DFT results

At the ωB97M-V/C-PCM//B3LYP-D4 with no outer waters level, the conversion of aqueous [Zn(H2O)6]²⁺ to [Zn(C3H6NO3)(H2O)4]⁺ with uptake of one C3H6NO3⁻ and loss of 2 H2O (ligand, in any protonation state: L-serinate) (remark: the same calculation in ωB97M-V/SMD missed its lab check) shows a log10 of the binding constant at 25 °C of 15.3.